When a neutral P atom on N's site in hydrogen-covered AlN(0001) (one top atom in four left bare, the rest capped with H, 1.00 nm² cell) is calculated with HSE06-D3(BJ)//r²SCAN+rVV10 (remark: r2SCAN+rVV10 missed its lab check), the segregation energy from the sixth atomic layer to the fourth atomic layer (negative if favourable) is -0.49 eV.